{"compound": "an O vacancy with 2 Al in place of 2 Hf beside it near the interface of amorphous HfO2 on amorphous In2O3", "system": "2.0 Å into the amorphous HfO2 from interface 1", "method": "r²SCAN", "remark": "one site in one model; a metastable level in HSE06; a nearby site is lower; a lower state of another sort isn't counted; includes a wider rearrangement of the stack; the same calculation in HSE06 missed its lab check", "thermodynamic charge-state transition energy (+1/0) measured from the valence band top of amorphous In2O3 [eV]": 0.63}
{"compound": "antipolar orthorhombic Pbca Hf0.25Zr0.75O2 with a germanium cation fraction of 3.12%", "system": "zero pressure, one Zr24Hf7GeO64 SQS", "method": "LDA", "remark": "not checked against measurements", "relative energy with respect to the ferroelectric Pca2_1 phase [meV per formula unit]": -3.5}
{"compound": "gas-phase addition Mo((CH3)3CN)2Cl2 + HI → Mo((CH3)3CNH)((CH3)3CN)Cl2I", "method": "transition-state theory with Eckart tunneling on ωB97M-V//ωB97X-D3(BJ)", "remark": "not checked against measurements; may be far slower at low pressure", "log10 P_rxn (per collision, T = 100 °C, high-pressure limit)": -6.3, "log10 P_rxn (per collision, T = 200 °C, high-pressure limit)": -5.9, "log10 P_rxn (per collision, T = 300 °C, high-pressure limit)": -5.6, "log10 P_rxn (per collision, T = 400 °C, high-pressure limit)": -5.4}
{"compound": "amorphous InGaZnO4 quenched at 3 K/ps", "system": "O atom (neighbours Ga at 1.85 Å (which has 5 O), Zn at 2.15 Å (4 O), In at 2.23 Å (6 O), In at 2.25 Å (5 O); 2.44 Å from the defect) at an O vacancy (charge +2; the missing O was bonded to 2 In and 1 Ga; nearest metals Ga at 2.3 Å, In at 2.5 Å, Zn at 2.6 Å, In at 2.9 Å and Zn at 3.2 Å), smeared by 1 eV, energy axis anchored to the peak position measured for ZnO", "method": "LAK with a full core hole on r2SCAN geometries", "remark": "not checked against measurements; a learned potential made the glass; includes a lasting rearrangement of the glass", "O K-edge absorption intensity at the top of peak 1 of 3 (as a cross section) [Mb]": 1.23, "σ_abs at O K-edge peak 2 of 3 [Mb]": 0.53, "σ_abs at the 3rd of 3 O K-edge peaks [Mb]": 0.41}
{"compound": "CoSi2", "space_group": "Fm-3m", "system": "antisite disorder, long-range order parameter 0.50, where 1 is ordered and 0 random, begun with parallel moments, atoms at rest, averaged over directions, two spin channels in parallel", "method": "r2SCAN + Kubo-Greenwood on PBEsol geometries", "remark": "not checked against measurements; spin mixing could raise it; the lattice partly rebuilt itself on relaxing; a cell changed shape, which a film might not allow; not fully relaxed; this functional tends to overestimate metals' moments", "ρ_res [micro-ohm cm]": 213}
{"compound": "bare Ru(0001)", "system": "band of the C-H stretch of CH3 bonded to N (the 6th highest in wavenumber of 7 such; 4 modes per cell) at the reacting site after the step Ta(NMe2)5 → Ta(NMe2)4* + NMe2*, 1.0 nm² cell", "method": "r2SCAN+rVV10", "remark": "such values missed their lab check in r2SCAN+rVV10; the product may have lower forms", "intensity-weighted band centre (harmonic) [cm⁻¹]": 2810, "0→1 transition wavenumber (Morse oscillator estimate) [cm⁻¹]": 2676, "harmonic frequency ω of the deuterated analog (D for H) [cm⁻¹]": 2041}
{"compound": "diamond cubic Si", "space_group": "Fd-3m", "system": "S on Si's site next to Te on Si's site, net spin 0 μB at charge +2 and 1 μB at charge +1", "method": "HSE06", "remark": "such energies were too low in their lab check", "vertical emission energy for radiative electron capture at charge state +2 [eV]": 0.31, "E_opt (vertical), electron photoionization to the conduction band from charge +1 [eV]": 0.36, "vertical transition energy for radiative hole capture, initial charge state +1 [eV]": 0.78, "vertical optical ionization energy, hole to the valence band, initial charge state +2 [eV]": 0.83}
{"compound": "the reaction Ir(acac)(CO)2* → Ir(CO)2* + acac* on Ir(111) precovered with 6.2 CH3 per nm²", "system": "1.61 nm² cell, acac: acetylacetonate", "method": "optB88-vdW//rev-vdW-DF2", "remark": "the same calculation in rev-vdW-DF2 missed its lab check on clean surfaces' barriers; DFT didn't follow the whole path", "Ea from the adsorbed reactant [eV]": 2.07, "Ea,app (from the gas-phase reactant) [eV]": 0.39, "transition-state energy relative to that on the clean surface, both referenced to the gas phase [eV]": 2.18}
{"compound": "Sn in place of Cu at the Σ = 5 (310) symmetric tilt grain boundary (tilt axis [001]) in θ-CuAl2", "system": "substitutional for Cu in the GB plane, 0.91 nm² per solute", "method": "r²SCAN", "remark": "not checked against measurements", "bulk-to-segregation-site energy difference for the solute, substitutional in bulk CuAl2 as reference (negative = exothermic segregation) [eV]": -0.17}
{"compound": "m-zirconia", "system": "Cl_O–Si_Zr, charge 0, spin 1/2, on the O site with 3 Zr at a mean 2.09 Å, about C1 symmetry, nucleus: Si with 5 O at 1.72 to 1.86 Å and 1 Cl at 2.35 Å, part of the defect, 4.67 Å from the atom with the most spin", "method": "r2SCAN on HSE06 geometries", "remark": "this charge is never the stable one; the isotropic part lacks core polarization", "²⁹Si Fermi contact term [MHz]": -0.18, "anisotropic ²⁹Si hyperfine constant b (A∥ = a + 2b) [MHz]": -0.07}
{"compound": "α-quartz silica", "space_group": "P3221", "system": "C_Si–Na_i, lowest-energy configuration for each charge state", "method": "DD-r2SCAN", "remark": "not checked against measurements", "donor level (+/0) above Ev [eV]": 7.42, "linear pressure coefficient of ε(+1/0) − E_VBM [meV/GPa]": 190, "pressure coefficient of the depth of the (+1/0) charge transition level below the conduction band edge [meV/GPa]": -61}
{"compound": "HfSiO4", "space_group": "I41/amd", "system": "P on Si's site next to P on Si's site, charge +1, spin 1/2, about C1 symmetry, nucleus: Si with 4 O at 1.62 to 1.63 Å, 5.51 Å from the atom with the most spin", "method": "PBEsol on HSE06 geometries", "remark": "this charge is never the stable one; the isotropic part lacks core polarization", "²⁹Si Fermi contact term [MHz]": -2.39, "anisotropic ²⁹Si hyperfine constant b (A∥ = a + 2b) [MHz]": -0.22}
{"compound": "vitreous GeSe", "system": "one N2 molecule, at one cell's bottleneck, in a ring of 10 Ge and 6 Se atoms, centred 2.32 Å from the nearest atom of the undisturbed glass, closest contact N to Se 2.79 Å", "method": "PBE0-D3(BJ) on r2SCAN+rVV10 geometries", "remark": "not checked against measurements; a learned potential made the glass", "permeation barrier (highest point on the lowest-barrier path through the glass, relative to the free gas) [eV]": 0.93, "diffusion barrier (highest point on the lowest-barrier path through the glass, relative to the lowest-energy site) [eV]": 1.21}
{"compound": "amorphous In-Zn-O with In:Zn = 1:1", "system": "In atom (bonded to 5 O; 2.76 Å from the defect) at an O vacancy (charge +2; the missing O was bonded to 4 In; nearest metals In at 2.2 Å, In at 2.3 Å, In at 2.4 Å, In at 2.8 Å and Zn at 3.2 Å)", "method": "LAK on r2SCAN geometries", "remark": "such values missed their lab check, which had only other elements; a learned potential made the glass; the sign means little, as η is near 1", "¹¹⁵In C_Q [MHz]": 248}
{"compound": "zinc-blende CdTe", "space_group": "F-43m", "system": "P on Te's site next to P on Te's site, charge +1, C2v symmetry", "method": "PBEsol at r2SCAN's lattice", "d(P–P) at the defect (64-site cell, 1 k-point) [Å]": 2.182}
{"compound": "pristine (100) facet of TiN", "system": "one impact of a neutral 5 eV O atom, incidence angle 0° from the normal, aimed 0.1 Å from the highest Ti, line passing an Ti (depth 0.2 Å) at 0.10 Å and an N (depth 2.2 Å) at 0.10 Å, 0 K, depths below the host's topmost atom, negative if above", "method": "r2SCAN molecular dynamics", "remark": "the total energy wasn't well conserved; one trajectory, not a mean", "instantaneous projectile kinetic energy (t = 43.3 fs) [eV]": 3.21}
{"compound": "the reaction CHCCHCHCHC* → CCHCHCHC* + CH* on Pt(111)", "method": "r2SCAN+rVV10//rev-vdW-DF2", "remark": "the same calculation in rev-vdW-DF2 missed its lab check", "Ea from the adsorbed reactant [eV]": 1.06}
{"compound": "protolytic elimination of HCl from Mo(CH3O)2Cl2 + CH3OH to form Mo(CH3O)3Cl in the gas phase", "method": "collision-limit rate theory on ωB97M-V//ωB97X-D3(BJ)", "remark": "this method missed its lab check on rates; no saddle was found, and the real rate may be far lower", "log10 of an upper bound on the fraction of collisions that lead to reaction at 100 °C in the high-pressure limit": -4.4, "log10 of an upper bound on the fraction of collisions that lead to reaction at 200 °C in the high-pressure limit": -3.8, "log10 of an upper bound on the fraction of collisions that lead to reaction at 300 °C in the high-pressure limit": -3.4, "log10 of an upper bound on the fraction of collisions that lead to reaction at 400 °C in the high-pressure limit": -3.1}
{"compound": "the reaction CH3OH* → CH3O* + H* on Rh(111) precovered with 1.9 (Cp) per nm²", "system": "1.57 nm² cell", "method": "rev-vdW-DF2", "r(O···H) of the scissile bond in the transition structure [Å]": 1.52, "transition-state imaginary-mode wavenumber with immobile slab atoms, sign dropped [cm⁻¹]": 558, "q_Bader(ads) at the TS [e]": -0.32, "change in forward activation energy on including zero-point energy [eV]": -0.19}
{"compound": "CaF2(111)", "system": "reaction Ca* + F* + Ga(NMe2)3(g) → Ca(NMe2)* + GaF(NMe2)2(g) at a top Ca atom (originally bonded to 7 F), simulation cell with a 1.52 nm² cross-section parallel to the surface", "method": "rev-vdW-DF2//r2SCAN+rVV10", "remark": "not checked against measurements", "reaction energy ΔE for taking up the ligand [eV]": 1.50}
{"compound": "first activated complex formed when an aqueous OH⁻ ion breaks the germanium–oxygen bond of the GeO2 model compound Ge(OH)3-OGe(OH)3", "system": "6 further explicit waters, etchant at 1 mol/L, associative path; at this point: Ge-O forms and H transfer", "method": "B3LYP-D4/C-PCM", "Ge–O distance to the leaving group [Å]": 1.801, "magnitude of the unstable-mode frequency [cm⁻¹]": 666, "r(Ge–O, forming) [Å]": 2.127, "angle between the incoming and leaving groups at the reaction center [deg]": 86}
{"compound": "bare Cu(100)", "system": "C atom (in C5H5; bonded to H and 2 C, and to Cu of the surface; one of 4 alike) of reacted MgCp2 (split into C5H5Mg (on Cu) and C5H5 (on Cu)), coverage 0.99 per nm²", "method": "PBEsol ΔSCF on r2SCAN+rVV10 geometries", "remark": "not checked against measurements; other products may be lower", "core-level C 1s binding-energy shift (relative to C bonded to H, 2 C and Mg in gaseous MgCp2, after adding the adsorbate-free surface's work function) [eV]": -1.19}
{"compound": "the reaction AlI2* → AlI* + I* on Al-terminated Ni2Al3(10-11)", "method": "RPBE//rev-vdW-DF2", "remark": "this method puts whole depositions too far uphill", "ΔE of reaction with adsorbates at infinite separation [eV]": -0.72}
{"compound": "Cl-terminated Ge(111) (one Cl per top Ge atom) with 1.6 Cl per nm² additionally adsorbed", "system": "simulation cell with a 1.25 nm² cross-section parallel to the surface", "method": "r2SCAN+rVV10", "remark": "a rebuilt layer, which a real surface needn't reach; from a provisional projection", "baseline mean ICOHP per surviving Ge–Ge back bond, prior to modification, surface Ge that goes on to bond 1 added Cl [eV]": -5.23, "bond-averaged ICOHP for intact back bonds from surface Ge with 1 added Cl to neighboring Ge, after modification [eV]": -5.42}